Simulation summary

Task: estimate the HISS result for YHf2Rh3 in P4/mmm.
Answer: theoretical band gap 0.00 eV

Q: What does DFT (LDA) give for the (100) surface plane of lead cadmium tin selenide (Pb₂Cd₂SnSe₅) in R3̄m (slab thickness = 10.7 Å) (remark: doubtful: the gap is so narrow that the bands may be crossed or inverted)?
A: The theoretical band gap is 0.08 eV.

Q: What does HSE06+D3 give for a free-standing 2D crystal of As₂Se₃ (arsenic(III) selenide) in P3̄m1 (3L)?
A: The theoretical band gap is 1.00 eV.
Experiment gives bulk As2Se3 (amorphous) an optical gap of 1.7 eV (optical absorption edge).

Q: What does HSE06+D3(BJ) give for a free-standing 2D crystal of tantalum tungsten molybdenum sulfide (Ta₂W₂MoS₁₀) in Cm (2L) (remark: doubtful)?
A: The theoretical band gap is 0.22 eV.

Task: estimate the BEEF-vdW result for Y₂Ni₂Al intermetallic in Immm.
Answer: theoretical band gap 0.00 eV

Q: What does hybrid DFT (HSE06) give for LaZn2GaAl in Imm2?
A: The theoretical band gap is 0.00 eV.

Task: estimate the hybrid DFT (HSE06) result for Pb₃S₂Se in P2₁/m.
Answer: theoretical band gap 0.82 eV

Q: What does HSEsol give for a slab model of the (112̄0) surface of La₂PtPd intermetallic (thickness ≈ 8 Å, indexed as {110} in the underlying cubic cell)?
A: The theoretical band gap is 0.00 eV.